We ran HSE06 on r²SCAN geometries on an In atom (bonded to 4 O; 3.94 Å from the defect) at an O vacancy (charge 0; the missing O was bonded to 1 In, 1 Ga and 1 Zn; nearest metals Zn at 1.7 Å, In at 1.7 Å, Ga at 2.8 Å, In at 3.1 Å and Ga at 3.3 Å) in amorphous InGaZnO4 of low density (5.24 g/cm³) (remark: such values missed their lab check, which had only other elements; a learned potential made the glass; the sign means little, as η is near 1) and found that its nuclear quadrupole interaction constant C_Q(¹¹⁵In) is 304 MHz.